Simulation summary

| crystal | space group | theory | V/N [Å3/atom] |
|---|---|---|---|
| Ba2ZrTiO6 | #225 | DFT (r2SCAN) | 13.7 |
| CsIrTe2 | #194 | DFT (PBEsol) | 29.8 |
| AuZn5 | #189 | DFT (LDA) | 13.8 |
| Cd3HgS3Se | #160 | MS-B86bl | 27.0 |